Computed values

Formula & Space group & Case & Theory & Remark & Result \\
\hline
ordered AlSb0.75As0.25 & P-43m, No. 215 & N in an interstitial position, an ordered alloy & r2SCAN+rVV10 & - & shortest N–Al separation, defect charge +1 1.84 Å; shortest N–Al separation, defect charge 0 1.82 Å; shortest N–Al separation, defect charge -1 1.80 Å; shortest N–Al separation, defect charge -3 1.91 Å \\
4H-SiC & - & Ir on the Si site, 4H polytype, charge 0, spin 1/2, on the hexagonal site of Si, about Cs symmetry, nucleus: Ir with 4 C at 1.99 to 2.05 Å, part of the defect and with the most spin & r2SCAN on HSE06 geometries & - & atomic spin population (Voronoi partitioning) 0.373 electrons \\
clean Pd(111) surface after uptake of 3.8 Br atoms/nm² & - & reaction HBr(g) → Br(surface) + 1/2 H2(g), 0.79 nm² cell & rev-vdW-DF2//r2SCAN+rVV10 & r2SCAN+rVV10 missed its lab check; its electronic state is in doubt; r2SCAN+rVV10's magnetism here may be an artefact & mean differential reaction energy over the range from zero to this coverage -1.40 eV \\
α-quartz SiO2(0001) with 9.7 F per nm² & - & etch step (*O)SiF3 + ClF3(g) → *OClF2 + SiF4(g) (ClF3 breaking the last Si-O back bond; once the site has reacted with 1 HF), 1.44 nm² cell & r2SCAN+rVV10 & the saddle covers only a later part of the step; so low a frequency is only rough & lower bound on the imaginary frequency of the transition state 75 cm^-1 \\
AlCl2 adsorbed on Al/Cu-terminated η2-CuAl(001) (axes b < c < a) & - & - & RPBE//rev-vdW-DF2 & the same calculation in rev-vdW-DF2 missed its lab check & formation energy relative to Al(s), HCl(g) and H2(g) -2.53 eV \\
short-circuited capacitor of tetragonal P4mm PbZr0.5Ti0.5O3(001) with TiC(001) electrodes & - & 17 cation planes thick, ending in (Zr,Ti)O2, ordered alloy, rock-salt TiC strained to fit the film, abrupt single-domain model, at the interface that the polarization points away from & r2SCAN+rVV10 & not checked against measurements; the electrode is strained by up to 7.7% & area-normalised count of contacts from film zirconium to electrode titanium 12.6 per nm²; minimum Zr(film)–Ti(electrode) interatomic distance d_min 3.11 Å; average Zr(film)–Ti(electrode) bond length 3.11 Å \\
6-atom In cluster on clean Ge(100), p(2×2) asymmetric-dimer reconstruction & - & lowest form found, unreacted with the surface & DFT (PBEsol) & the same calculation in r2SCAN+rVV10 missed its lab check; the flat form isn't level & island binding energy per atom with respect to well-separated adatoms (> 0 if bound) 0.27 eV; dissociation energy for loss of one atom as an isolated adatom 0.18 eV; per-atom atomisation energy of the adsorbed cluster into gas-phase atoms, leaving the clean slab 2.85 eV; splitting energy into 4-atom + 2-atom adsorbed clusters 0.03 eV; splitting energy into 3-atom + 3-atom adsorbed clusters 0.22 eV \\
reaction NiCp2(g) → Ni(s) + 5 C2H2(g) & - & - & CCSD(T) with measured sublimation enthalpies & - & enthalpy change of the reaction at 298 K 8.99 eV \\
amorphous SiO2 on amorphous InGaZnO4 (model 2) & - & In atom (bonded to 5 O at 2.08 to 2.17 Å; 5.2 Å from the defect's centre; 1.2 Å into the amorphous InGaZnO4 from the interface) at an O vacancy with added H (charge +3; 2.4 Å into the amorphous InGaZnO4 from the interface) in a stack & r2SCAN ΔSCF on HSE06 geometries & atoms' shifts narrowly missed their lab check; one small model of the interface; includes a wider rearrangement of the stack; an unsure alignment; atoms move off their sites; the passivant doesn't stay bonded at the defect & In 3d BE shift vs. the same atom without the defect 0.30 eV \\
interstitial Pt in amorphous Al2O3 & - & charge +1, Fermi level at mid-gap, mean over cells' lowest sites & DFT (r2SCAN) & not checked against measurements; a learned potential made the glass & formation energy in the Pt-rich limit (bulk Pt reference) 3.47 eV; solution energy relative to a free Pt atom -2.19 eV \\
AlN(0001) with three F for every four top Al atoms & - & recoil ejection of N from the surface, kick along the outward normal to the N atom, which has 4 N-Al bonds to the surface and lies 2.23 Å below the highest atom, 1.00 nm² cell at 0 K & RPBE on r2SCAN geometries & not checked against measurements & unrelaxed binding energy of N (cost of removal as a neutral atom, all atoms fixed) 10.31 eV \\
Mo(HBr)NBr2* → MoNBr2* + HBr* on the Mo/N-terminated β-Mo2N(001) surface & - & - & harmonic transition-state theory on optB88-vdW//rev-vdW-DF2 & the same calculation in rev-vdW-DF2 missed its lab check on barriers; a bond is so stretched that an adsorbate may be little more than its pieces; the saddle has no imaginary mode on a rigid slab & lg(k_fwd/s⁻¹) at 200 °C 12.2; lg(k_fwd/s⁻¹) at 300 °C 12.2; lg(k_fwd/s⁻¹) at 400 °C 12.2 \\
a Si vacancy with added H near the interface of SiO2 on the polar faces of 4H-SiC & - & 0.7 Å into the 4H-SiC from interface 1, the Si face, (0001), of 4H-SiC against SiO2 & HISS & one site in one model; the defect moves or rebonds away from this site; includes a wider rearrangement of the stack; a broken-symmetry spin state; not checked against measurements & energy released on binding a free H atom, with the defect in charge state +1 both before and after 2.01 eV \\
InSb(110) surface without adsorbates & - & reaction Zn(CH3)2(g) → ZnCH3* + CH3* (dissociative adsorption; ZnCH3 goes to the Sb atom and CH3 to the In atom) at two bonded surface atoms (bare In and bare Sb), 1.80 nm² cell & RPBE//r2SCAN+rVV10 & r2SCAN+rVV10 missed its lab check on barriers; a lower path may exist & ΔE‡ (from the adsorbed state) 0.39 eV; energy of the transition state above the separated reactants 0.66 eV; E_a,rev 0.66 eV; overall barrier height, largest energy difference between any state and a later, higher one 0.66 eV \\
Cl_Se-doped wurtzite CdSe (P63mc, 1.39% of Se sites, 2.4×10²⁰ cm⁻³) & - & periodic array of neutral dopants, at the undoped r2SCAN+rVV10 lattice, no spin-orbit coupling & LAK on r2SCAN geometries & not checked against measurements & doping-induced shift of the lowest sublevel of the split valence band edge -0.255 eV; VBM spectral weight (lowest split component) 8 %; doping shift ΔE_v of the second-lowest-energy component of the split VB edge -0.004 eV; SW of the 2nd-lowest VBM sublevel 90 % \\
rearranged bare monoclinic ZrO2(001) after replacement of 0.9 O/nm² with 2 Cl each & - & 1.07 nm² cell & r2SCAN+rVV10 & - & average Bader charge, before surface modification, on surface Zr atoms that receive 1 added Cl 2.62 e; average Bader charge on surface Zr atoms with 1 added Cl, after surface modification 2.60 e; average initial length of the Zr–O back bonds left unbroken by the modification, for surface Zr atoms that bond to 1 added Cl 2.104 Å; average length of the unbroken Zr–O back bonds after surface modification, for surface Zr atoms with 1 added Cl attached 2.092 Å \\
the reaction Si2Cl6* → SiCl2SiCl3* + Cl* on Si-terminated C54-TiSi2(111) precovered with 8.8 Cl per nm² & - & 1.36 nm² cell & rev-vdW-DF2 & the layer has a lower arrangement that the search missed; the surface itself rearranges; counts from the reactant's rearranged layer; the search may have missed a lower arrangement of the layer; may include a further rebuilding of the surface & TS Si···Cl distance (bond cleavage) 2.58 Å; transition-state imaginary-mode wavenumber with immobile slab atoms, sign dropped 139 cm^-1; net Bader charge of the adsorbate at the transition state -0.38 e; ΔE_ZPE‡ for the forward reaction -0.03 eV \\
tetragonal P42/nmc HfO2 with Ba and W substituting 3.12% and 3.12% of the cations, respectively & - & stress-free, one quasi-random Hf30BaWO64 cell & r2SCAN+rVV10 & not checked against measurements; the tetragonal cell is distorted, and is tetragonal only on average & Hill bulk modulus, B_H 193 GPa; shear modulus (Voigt–Reuss–Hill average) 68 GPa \\
H2O on I-precovered Mo(110) (6.2 I/nm²) & - & 1.12 nm² cell & optB88-vdW//rev-vdW-DF2 & the same calculation in rev-vdW-DF2 missed its lab check on clean surfaces & energy of adsorption (negative = exothermic) -0.53 eV; weakening of adsorption relative to the clean surface (positive if weaker) 0.15 eV \\
ferroelectric orthorhombic HfO2 & - & Ta–La complex (Ta_Hf–La_Hf), charge -3, spin 1/2, about C1 symmetry, nucleus: Hf with 7 O at 2.05 to 2.20 Å, 3.44 Å from the atom with the most spin & DD-PBE0 on HSE06 geometries & hardly checked against measurements for such a metal; the electron may be partly the host's own; the isotropic part lacks core polarization & ¹⁷⁷Hf Fermi contact hyperfine interaction 31.0 MHz; dipolar ¹⁷⁷Hf hyperfine coupling constant T (A∥ = a_iso + 2T) -0.67 MHz \\
α-Ga2O3 (R-3c) with Sn/(Sn+Ga) = 6.25% (2.6×10²¹ cm⁻³) & - & periodic array of neutral dopants, at the undoped r2SCAN lattice, no spin-orbit coupling & TASK on r2SCAN geometries & not checked against measurements & band velocity at the Fermi surface normalized to the undoped band's (corrected for the dopant array's band folding) 0.95; spectral weight retained by the unfolded band at E_F 71 %; proportion of the band's wavefunction weight on Sn sites at E = E_F 21 %; wavefunction weight of the undoped band on the replaced atom at k_F 3.3 % \\
Sn(CH2)(CH3)3 + HF abstraction channel of the gas-phase F + Sn(CH3)4 reaction & - & - & ωB97X-D3(BJ) & - & R_C–H (reacting bond in reactant 1) 1.10 Å; MBO of the reacting C–H bond in reactant 1 0.95; Hirshfeld stockholder charge of the first reactant's tin atom 0.52 e; Hirshfeld charge of the reaction-site C atom in the first reactant -0.26 e \\
amorphous multicomponent oxide with In, Ga and Zn cations in a mole ratio of 1:4:1 & - & O atom (bonded to 3 Ga; 1.90 Å from the defect) at interstitial H (charge -1; as a hydroxyl; nearest metals Ga at 2.4 Å, Ga at 2.5 Å, Ga at 2.6 Å, Ga at 3.0 Å and In at 3.1 Å) & LAK on r2SCAN geometries & such values missed their lab check; a learned potential made the glass; metals trap two of the electrons, and in HSE06 such forms are almost never as stable as charge +1 & C_Q(¹⁷O) 3.96 MHz \\
a-HfO2 on a-InGaZn4O7 & - & added F atom (bonded to 1 Hf at 2.11 Å and 1 Zn at 2.17 Å with an angle of 129°; 0.5 Å into the amorphous InGaZn4O7 from the interface) at an O vacancy with added 2 F (charge 0; 1.3 Å into the amorphous InGaZn4O7 from the interface) in a stack & hybrid DFT (HSE06) & one small model of the interface & q_IAO(F) in the ground state -0.60 e \\